Formula & System & Theory & Remark & Result \\
\hline
polar dissociation of an isolated CF3NO molecule to CF3⁻ and NO⁺ by electron impact & parent molecule: trifluoronitrosomethane & ωB97M-V//ωB97X-D3(BJ) & not checked against measurements & thermochemical threshold energy at 0 K 9.25 eV \\
tBuNH2 adsorbed on bare TiN(100) & molecular adsorption, coverage 0.86 nm⁻² & r2SCAN+rVV10 & - & net Bader charge on the adsorbate 0.00 e; work function change on adsorption -0.67 eV \\
β-Si3N4(0001) (NH2: 6.0 nm⁻², NH: 6.0 nm⁻²) & band of the antisymmetric deformation of SiH3 bonded to N (2 modes per cell) at the reacting site after the step N-H* + SiH3(NiPr2) → N-SiH3* + HNiPr2, slab model with a cell area of 1.5 nm² & rev-vdW-DF2 & such values missed their lab check in r2SCAN+rVV10; the product may have lower forms & harmonic wavenumber (intensity-weighted mean) 922 cm-1 \\
the gas-phase dissociative ionization e⁻ + WH2F2 → WH2F + F⁺ + 2 e⁻ & - & CCSD(T)//ωB97X-D3(BJ) & not checked against measurements; a ground state's spin is unsure & thermochemical threshold energy at 0 K 23.10 eV \\
am-Ga2O3 & O atom (neighbours Ga at 1.93 Å (which has 4 O), Ga at 1.94 Å (4 O), Ga at 2.07 Å (5 O), Ga at 2.30 Å (5 O)), undefected host, quenched structure no. 1, broadening width 1 eV, energies corrected to reproduce the experimental peak in ZnO & r2SCAN with half a core hole & such values missed their lab check; a learned potential made the glass & onset of the O K-edge absorption (where the cross-section reaches 0.25 Mb) 533.17 eV; centroid of the O K-edge absorption (over 528 to 548 eV) 538.79 eV; peak energy of the O K-edge absorption (1st of 2 peaks) 535.4 eV; peak energy of the O K-edge absorption (2nd of 2 peaks) 539.0 eV \\
N2 on chlorinated monoclinic HfO2(-111) with 2.3 terminal and 6.9 bridging Cl per nm² & molecular adsorption, coverage 0.76 nm⁻² & r2SCAN+rVV10 & - & net Bader charge on the adsorbate 0.00 e; vacuum level shift on adsorption -0.02 eV \\
clean (0001) surface of ruthenium & N atom (bonded to 3 C, and to Ru of the surface) of intact adsorbed NMe3, adsorbate coverage of 0.99 per nm² & RPBE ΔSCF on r2SCAN+rVV10 geometries & its lab check passed, but had no case like this & core-level N 1s binding energy (from the Fermi level, calibrated to one measured line) 400.16 eV \\
clean (111) surface of copper & Zr atom (bonded to 4 Cl, and to 5 Cu of the surface) of intact adsorbed ZrCl4, adsorbate coverage of 1.14 per nm² & RPBE ΔSCF on r2SCAN+rVV10 geometries & not checked against measurements; less sure for a transition metal in a compound & core-level Zr 3d5/2 binding-energy shift (relative to Zr bonded to 4 Cl in gaseous ZrCl4, after adding the adsorbate-free surface's work function) -3.95 eV \\
non-crystalline SiO2 with 4.1 surface OH groups per square nanometer & HfCl4 adsorbed on a full inhibitor layer of 1,2,4-triazole (bound by triazole + OH* → C2H2N3* + H2O; 3.4 per nm²), 1.45 nm² periodic slab model & optB88-vdW//r2SCAN+rVV10 & not checked against measurements; one patch of a glass that a learned potential made; the slab has a lower form & molecular adsorption energy (negative if bound) -1.55 eV \\
bare (100) face of TaC & surface Ta atom (bonded to 5 C; 0.2 Å below the surface's top heavy atom; one of 13 alike) & r2SCAN ΔSCF on r2SCAN+rVV10 geometries & its lab check passed, but had no case like this & core-level Ta 4f7/2 binding-energy shift (relative to the substrate's own line) -0.10 eV; initial-state part of the Ta 4f7/2 shift (relative to the substrate's own line) -0.08 eV; final-state (screening) part of the Ta 4f7/2 shift (relative to the substrate's own line) -0.02 eV \\
SiCH3(ads) → CH3(ads) + Si(ads) on the Ir(111) surface & - & harmonic transition-state theory on RPBE//rev-vdW-DF2 & - & log10 of the forward rate constant in s⁻¹ (200 °C) -5.3; log10 of the forward rate constant in s⁻¹ (300 °C) -2.2; log10 of the forward rate constant in s⁻¹ (400 °C) 0.0; log10 of the backward rate constant in s⁻¹ (300 °C, per site at unit coverages) 6.3 \\
amorphous Al2O3 with 7.2 OH per nm² & reaction OH* + HCOOH → O2CH* + H2O, 1.11 nm² cell, gas at 10 Pa & transition-state theory on ωB97M-V//r2SCAN+rVV10 & r2SCAN+rVV10 missed its lab check on sticking probabilities; one patch of a glass that a learned potential made; the slab has a lower form; with estimated vibrations & log10 of the reverse rate constant in s⁻¹ (250 °C) 11.8; log10 of the reaction probability per collision (250 °C) -0.1 \\
bare Rh(111) & surface Rh atom (bonded to 9 Rh, and to W of the adsorbate; level with the adsorbate-free surface's top heavy atom) beside reacted WCl6 (split into Cl5W (on Rh) and Cl (on Rh)), coverage 1.01 per nm² & r2SCAN+rVV10 & other products may be lower & shortest bond length Rh-Rh 2.63 Å; longest bond length Rh-Rh 2.75 Å; bond length Rh-W (to the adsorbate) 2.41 Å \\
surface reaction CH3NH(ads) → CH2NH(ads) + H(ads) on C49-TiSi2(021) with Si termination (lattice parameters a < c < b) & - & RPBE//rev-vdW-DF2 & not checked against measurements; the surface itself rearranges & reaction energy (each species adsorbed separately) 0.75 eV \\
amorphous mixed oxide of indium, gallium and zinc in the atomic proportions 1:2:1 & O atom (bonded to 3 Ga; 3.74 Å from the defect) at interstitial H (charge -1; as H on metal; nearest metals Ga at 1.6 Å, Zn at 2.1 Å, Ga at 2.7 Å, Ga at 3.1 Å and Ga at 3.2 Å) & LAK on r2SCAN geometries & such values missed their lab check; a learned potential made the glass; usually not the lowest form at this charge; includes a lasting rearrangement of the glass & quadrupole coupling C_Q of ¹⁷O 5.36 MHz \\
non-crystalline TiO2 with 4.1 surface OH groups per square nanometer & reaction C2H5O* + H2 → EtOH + H* at a full inhibitor layer of ethanol (bound by EtOH + OH* → C2H5O* + H2O; 4.1 per nm²), 1.46 nm² periodic slab model & ωB97M-V//r2SCAN+rVV10 & r2SCAN+rVV10 missed its lab check on layers' densities and losses; one patch of a glass that a learned potential made & activation barrier (from the adsorbed state) 1.48 eV; transition-state energy (relative to the separated reactants) 1.37 eV; reaction energy (from the separated reactants to the adsorbed products) 0.91 eV; reaction energy (from the separated reactants to the separated products) 1.41 eV; desorption energy of the gaseous product 0.50 eV \\